1. amorphous InGaZnO4 (cooled at 270 K/ps), Ga atom (bonded to 4 O at 1.82 to 1.86 Å), defect-free, quenched sample 6: r²SCAN (remark: such values missed their lab check; a learned potential made the glass) ⁷¹Ga quadrupolar coupling constant C_Q 12.0 MHz, quadrupolar asymmetry 0.42